First-principles data

With r²SCAN+rVV10, we obtain for α-cristobalite SiO2(101) with 4.9 Cl per nm² and adsorbed BCl3 (not dissociated, surface concentration 0.61E14 cm-2) an adsorption-induced deformation energy of the surface of 0.01 eV, an E_def(adsorbate) of 0.00 eV, an interaction energy between the deformed adsorbate and the deformed surface of -0.31 eV, a nonlocal dispersion contribution to the adsorption energy of -0.24 eV, a change in zero-point energy upon adsorption of 0.01 eV and a highest harmonic wavenumber of the adsorbate of 950 cm⁻¹. With r²SCAN+rVV10, we obtain for O2 adsorbed on Ge(110), with one H on each top Ge atom (coverage 0.74 per nm², intact) (remark: at best metastable, as a reacted form is lower in r2SCAN+rVV10) an adsorption-induced deformation energy of the surface of 0.00 eV, an E_def(adsorbate) of 0.00 eV, an interaction energy between the deformed adsorbate and the deformed surface of -0.10 eV, a nonlocal dispersion contribution to the adsorption energy of -0.06 eV, a change in zero-point energy upon adsorption of 0.01 eV and a highest harmonic wavenumber of the adsorbate of 1614 cm⁻¹.